* YBiO₄ (No. 90): HSE06+D3 magnetic moment per atom 0.00 μB per atom
* La4Ga2O (I4/mmm): r²SCAN+rVV10 particle elongation (Gibbs–Wulff construction) 1, equilibrium crystal shape (ECS) flatness 1.07, surface area fraction of the dominant form on the equilibrium crystal shape 26 %, average surface energy of the equilibrium crystal shape 0.93 J m-2, nanoparticle formation energy (size 5 nm) -1.040 eV per atom, particle sphericity from the Wulff construction 0.96
* Ag₂Ru₂O₇ (No. 227), V_O⁰ defect, O-rich: r2SCAN defect formation enthalpy ΔHf 1.10 eV
* ZnAl₆As₄Se₄ (No. 121): an optimally tuned hybrid (PBE-based, with a spin-orbit correction) calculated energy difference ΔEg between the smallest direct and fundamental band gaps using the optimally tuned (OT) hybrid 0.00 eV
* TaO(AsO₄) (No. 36): r2SCAN D_calc 5.11 g/cc, E_compound − E_competing phases -57 meV per atom, E_coh per atom 5.76 eV per atom
* HgCdTe₂ (No. 84): r²SCAN+rVV10 formation energy per atom -0.27 eV per atom
* K₆PdI₄ (No. 167), (213̄1) face: r²SCAN+rVV10 E_surf 0.21 J m-2
* KLa7Pt2Rh2Te6 (P-3m1): r²SCAN+rVV10 D_calc 7.17 g/cc, E_compound − E_competing phases 35 meV per atom, E_coh per atom 5.35 eV per atom, density of states at the Fermi level 0.52 per eV per atom
* LaInSe2 (R-3m): r²SCAN+rVV10 incompressibility 39 GPa
* ScGa₃ (No. 194): r2SCAN formation energy per atom -0.46 eV per atom
* Ca₂HgO₂(O₂) (No. 12): r2SCAN D_calc 5.29 g/cc, E_coh per atom 4.29 eV per atom
* MnRh₄Ga₃ (No. 227): r2SCAN formation energy per atom -0.74 eV per atom
* Rb2Ge2SiO7 (P21): r²SCAN+rVV10 V/N 15.7 Å³/atom
* Li₂HgSnSe₄ (No. 31): r²SCAN+rVV10 formation energy per atom -0.79 eV per atom
* KSc8Zr12C16S2Cl6 (C2/m), (001) surface, slab: large: RPBE RPBE ΔE_ads(*H) -0.09 eV
* Cu₆Al₁₉Se₃₂ (No. 8), elements: Al and Cu: r2SCAN lowest Al–Cu antisite pair formation energy -0.33 eV